Computed values

Crystal & Case & Theory & Remark & Ga-69 isotropic HFCC [MHz] & ⁶⁹Ga principal HFCC (smallest in magnitude) [MHz] & ⁶⁹Ga HFC tensor principal value of intermediate magnitude [MHz] & Largest-magnitude principal value of the ⁶⁹Ga hyperfine tensor [MHz] \\
\hline
amorphous oxide of Ga and Zn in the atomic ratio 2:1 & Ga atom (neighbours O at 1.82, 1.85 and 1.88 Å; nearest metal Ga at 2.91 Å; 1.63 Å from the defect) with the most spin in its sphere at an O vacancy (charge +1; the missing O was bonded to 3 Ga; nearest metals Ga at 1.6 Å, Ga at 2.1 Å, Ga at 2.2 Å, Ga at 3.1 Å and Zn at 3.3 Å) & HSE06 on r²SCAN geometries & not checked against measurements; a learned potential made the glass; this method's Ga and In couplings were 30 to 70% too small in two measured radicals; the isotropic part lacks core polarization; this form is never the stable one in HSE06 & 2216 & 2135 & 2137 & 2376 \\
amorphous oxide of Ga and Zn in the atomic ratio 1:1 & Ga atom (neighbours O at 1.79, 1.84, 1.87 and 1.89 Å; nearest metal Zn at 2.80 Å; 6.04 Å from the defect) at an O vacancy holding one H (charge 0; as H on metal; the missing O was bonded to 1 Ga and 3 Zn; nearest metals Zn at 1.7 Å, Zn at 2.0 Å, Ga at 2.2 Å, Zn at 2.7 Å and Zn at 3.0 Å) & HSE06 on r²SCAN geometries & not checked against measurements; a learned potential made the glass; it may ionize in a larger cell; this method's Ga and In couplings were 30 to 70% too small in two measured radicals; the isotropic part lacks core polarization; this form is never the stable one in HSE06 & 76.4 & 74.5 & 74.8 & 80.0 \\
amorphous oxide of In and Ga in the atomic ratio 1:5 & Ga atom (neighbours O at 1.90, 1.90, 1.91, 1.99 and 2.09 Å; nearest metal Ga at 2.92 Å; 4.23 Å from the defect) at an O vacancy holding one H (charge 0; as H on metal; the missing O was bonded to 4 Ga; nearest metals Ga at 1.9 Å, Ga at 2.1 Å, Ga at 2.5 Å, Ga at 2.5 Å and Ga at 2.6 Å) & HSE06 on r²SCAN geometries & not checked against measurements; a learned potential made the glass; it may ionize in a larger cell; this method's Ga and In couplings were 30 to 70% too small in two measured radicals; the isotropic part lacks core polarization; this form is never the stable one in HSE06 & 187 & 183 & 183 & 196 \\
amorphous phase of In-Ga-Zn-O with 1:3:6 cation stoichiometry & Ga atom (neighbours O at 1.82, 1.89 and 1.93 Å; nearest metal Zn at 2.72 Å; 2.33 Å from the defect) with the most spin in its sphere at an O vacancy holding one H (charge 0; as H on metal; the missing O was bonded to 1 In, 2 Ga and 1 Zn; nearest metals Zn at 1.7 Å, Ga at 1.9 Å, Ga at 2.3 Å, In at 2.7 Å and Ga at 3.2 Å) & LAK on r²SCAN geometries & not checked against measurements; a learned potential made the glass; it may ionize in a larger cell; the isotropic part lacks core polarization; this form is never the stable one in HSE06 & 2273 & 2207 & 2212 & 2402 \\
amorphous phase of In-Ga-Zn-O with 1:3:2 cation stoichiometry & Ga atom (neighbours O at 1.78, 1.80, 1.88 and 2.01 Å; nearest metal Ga at 2.80 Å; 2.1 Å from the defect) at an O vacancy (charge +1; the missing O was bonded to 3 Ga; nearest metals Ga at 2.1 Å, Ga at 2.5 Å, Ga at 2.6 Å, Zn at 2.7 Å and Ga at 3.5 Å) & LAK on r²SCAN geometries & not checked against measurements; a learned potential made the glass; the isotropic part lacks core polarization; this form is never the stable one in HSE06 & 94.0 & 89.0 & 90.0 & 103 \\
amorphous oxide of Ga and Zn in the atomic ratio 1:2 & Ga atom (neighbours O at 1.81, 1.85, 1.86 and 1.91 Å; nearest metal Zn at 2.77 Å; 4.57 Å from the defect) at an O vacancy holding one H (charge 0; as H on metal; the missing O was bonded to 2 Ga and 1 Zn; nearest metals Ga at 1.7 Å, Ga at 2.0 Å, Zn at 2.1 Å, Zn at 2.5 Å and Zn at 3.4 Å) & HSE06 on r²SCAN geometries & not checked against measurements; a learned potential made the glass; this method's Ga and In couplings were 30 to 70% too small in two measured radicals; the isotropic part lacks core polarization; this form is never the stable one in HSE06 & 45.3 & 43.3 & 43.8 & 49.0 \\
amorphous phase of In-Ga-Zn-O with 1:1:2 cation stoichiometry & Ga atom (neighbours O at 1.81, 1.82 and 1.86 Å; nearest metal Ga at 2.85 Å; 1.98 Å from the defect) with the most spin in its sphere at an O vacancy with one H 3.4 Å away (charge 0; as H on metal; the missing O was bonded to 2 Ga and 1 Zn; the metals nearest to the vacant site are Ga at 1.3 Å, Ga at 2.0 Å, Zn at 2.6 Å, Zn at 3.1 Å and Zn at 3.4 Å) & LAK on r²SCAN geometries & not checked against measurements; a learned potential made the glass; the isotropic part lacks core polarization; this form is never the stable one in HSE06 & 1080 & 1010 & 1013 & 1218 \\
reduced-density amorphous InGaZnO$_{4}$ (ρ = 5.24 g cm⁻³) & Ga atom (neighbours O at 1.83, 1.83 and 1.84 Å; nearest metal Zn at 2.89 Å; 1.68 Å from the defect) with the most spin in its sphere at an O vacancy with one H 2.5 Å away (charge 0; as H on metal; the missing O was bonded to 1 Ga and 2 Zn; the metals nearest to the vacant site are Ga at 1.7 Å, Zn at 1.8 Å, Zn at 2.2 Å, Ga at 3.5 Å and Zn at 3.6 Å) & LAK on r²SCAN geometries & not checked against measurements; a learned potential made the glass; the isotropic part lacks core polarization; this form is never the stable one in HSE06 & 1019 & 958 & 959 & 1141 \\